baddeleyite-type hafnium(IV) oxide, C_i center, in the lowest-energy configuration along its migration path
functional: DFT (PBEsol)
remark: a rival form or path lies close; not checked against measurements
relaxation volume (charge +4, Fermi level at the valence band top): 14.4 Å³
relaxation volume (charge +4, Fermi level at the conduction band bottom): 20.4 Å³

C54 titanium disilicide, a < b < c
functional: RPBE + Boltzmann transport
remark: the same calculation in r2SCAN missed its lab check
phonon-limited resistivity at 373 K (along a): 14.9 μΩ cm
phonon-limited resistivity at 373 K (along b): 16.7 μΩ cm
phonon-limited resistivity at 373 K (along c): 17.0 μΩ cm
phonon-limited resistivity at 373 K (averaged over directions): 16.2 μΩ cm